rVV10 gives a Fe substitutional on Mn in Ge2MnTe4 (space group R-3m, no. 166) (1 in 4) (remark: doubtful) a DOS near EF (about ±0.4 eV) of 0.478 states/eV per atom, a spin polarization near the Fermi level of 15.07 %, a total magnetization of the cell of 7.985 Bohr magnetons and a maximum atom-resolved spin moment of 3.355 Bohr magnetons. r2SCAN+D3(BJ)-ATM+SOC predicts that AsC2SbTa4 (space group P-6m2, no. 187) has a DOS near EF (about ±0.4 eV) of 0.346 states/eV per atom. BEEF-vdW predicts that a Li substitutional on Ag in Ag2CuSbSe4 (space group I-42m, no. 121) (1 in 8) has a DOS near EF (about ±0.4 eV) of 0.398 states/eV per atom. GGA-PBEsol gives a W substitutional on Ti in Al2CuTi (space group Cm, no. 8) (1 in 9) a DOS near EF (about ±0.4 eV) of 0.629 states/eV per atom. TM gives C2GeSi3Sn2 (space group Pmm2, no. 25) a DOS near EF (about ±0.4 eV) of 0.278 states/eV per atom. SCAN predicts that a neutral Si-on-Ni antisite defect in Mg2Ni3Si Laves phase (24-atom cell) has a DOS near EF (about ±0.4 eV) of 0.427 states/eV per atom. HSE gives Ta3Ir5 (space group Pbam) a DOS near EF (about ±0.4 eV) of 0.507 states/eV per atom. r²SCAN gives AgAu6Zr (space group C2/m, no. 12) a DOS near EF (about ±0.4 eV) of 0.376 states/eV per atom. r²SCAN predicts that a Hf substitutional on Ti in MAX-phase CGaTi2 (1 in 16) has a DOS near EF (about ±0.4 eV) of 0.352 states/eV per atom. r2SCAN+D3(BJ)+SOC predicts that A15 IrV3 (space group Pm-3n, no. 223) has a DOS near EF (about ±0.4 eV) of 0.715 states/eV per atom. r²SCAN gives CuGa2Te4 (space group P-42m, no. 111) a DOS near EF (about ±0.4 eV) of 0.459 states/eV per atom. rMS-RPBEl gives a neutral Ni vacancy in NiCo2Te4 (space group I41/amd) (28-atom cell) a DOS near EF (about ±0.4 eV) of 0.424 states/eV per atom.